{"compound": "amorphous InGaZnO₄ with a low mass density of 4.75 g cm⁻³", "system": "O atom (bonded to 1 In, 1 Ga and 1 Zn; to 2 In, 1 Ga and 1 Zn without the defect; 2.36 Å from the defect) at an O vacancy (charge +2; the missing O was bonded to 2 In and 1 Zn; nearest metals In at 2.2 Å, Zn at 2.3 Å, In at 2.4 Å, Ga at 3.2 Å and In at 3.5 Å)", "method": "LAK on r²SCAN geometries", "remark": "such values missed their lab check; a learned potential made the glass; includes a lasting rearrangement of the glass", "¹⁷O NMR quadrupolar coupling parameter C_Q [MHz]": 4.66}